Calculated properties

1. a-InGaO (In:Ga = 3:1), In atom (bonded to 5 O and 1 H; to 6 O without the defect; 2.36 Å from the defect) (the lower in coupling of 2 such) at an O vacancy holding two H (charge +2; as one H on metal and a hydroxyl; the missing O was bonded to 2 In and 2 Ga; nearest metals Ga at 1.8 Å, In at 2.4 Å, Ga at 2.4 Å, In at 2.4 Å and Ga at 3.4 Å): HSE06 on r2SCAN geometries (remark: such values missed their lab check, which had only other elements; a learned potential made the glass) quadrupole coupling C_Q of ¹¹⁵In -292 MHz
2. β-Si₃N₄(0001) with NH₂ at 6.0 × 10¹⁴ cm⁻² and NH at 6.0 × 10¹⁴ cm⁻², reaction N-Zr(NH2)(NMe2)2* + NH3 → N-Zr(NH2)2(NMe2)* + HNMe2 (co-reactant's ligand exchange; following N-H* + Zr(NMe2)4 → N-Zr(NMe2)3* + HNMe2 and then N-Zr(NMe2)3* + NH3 → N-Zr(NH2)(NMe2)2* + HNMe2; the grafted Zr is bonded to one NH and one NH2 of the surface), 1.50 nm² cell: transition-state theory on HSE06-D3(BJ)//r2SCAN+rVV10 with a ωB97M-V cluster correction (remark: r2SCAN+rVV10 missed its lab check on barriers) log10 of the rate constant of crossing the barrier in s⁻¹ (from the adsorbed state, 300 °C) 6.0, log10 of the rate constant of crossing the barrier in s⁻¹ (from the adsorbed state, 400 °C) 7.1
3. hexagonal La2O3 (P-3m1), Cr on La's site, net spin 0 μB at charge +3 and 1 μB at charge +2: DFT (r2SCAN) (remark: the host also self-traps holes; such energies were too low in their lab check) vertical photoionization energy (hole release from charge +3) 1.76 eV
4. polar o-HfO₂ with 6.25% of the cations replaced by K and 4.69% of the O sites left vacant as compensation, stress-free, one quasi-random Hf30K2O61 cell: DFT-PBEsol (remark: not checked against measurements; the polar phase is strongly distorted) mean optical permittivity 4.97
5. EtSH adsorbed on 4H-SiC(000-1), with one H on each top C atom, coverage 1.02 per nm², intact: rev-vdW-DF2//r2SCAN+rVV10 (remark: not checked against measurements) adsorption energy (negative if bound) -0.30 eV
6. O vacancy with 2 N in place of 2 O beside it near the interface of monoclinic HfO2(001) on amorphous SiO2, 0.2 Å into the monoclinic HfO2 from interface 1: DFT (r2SCAN) (remark: one site in one model; the defect moves or rebonds away from this site; includes a wider rearrangement of the stack; not checked against measurements) passivation reaction energy (negative if exothermic) exchanging atoms with N2 molecules and O2 molecules (Fermi level at mid-gap of monoclinic HfO2) 7.75 eV
7. ScAl₃ (Pm3̄m), point defect Brᵢ, Br takes a site of Al and pushes that atom out, under 1 bar of Br2, if no compound forms: RPBE on rescaled r2SCAN geometries (remark: not checked against measurements) log10 of the solubility in Br atoms per host atom (100 °C) -61.0, log10 of the solubility in Br atoms per host atom (400 °C) -35.5, log10 of the solubility in Br atoms per host atom (800 °C) -23.6
8. Cl on O's site in amorphous InGaZnO4: DFT (r2SCAN) (remark: a learned potential made the glass; not checked against measurements; some of its traps are shallow in r2SCAN, and may ionise in a larger cell) standard deviation over sites of the transition level (+1/-1) 0.46 eV